Calculated properties

H2HgNCl (space group Pmma) by rVV10 → cell volume per atom 15.4 A^3/atom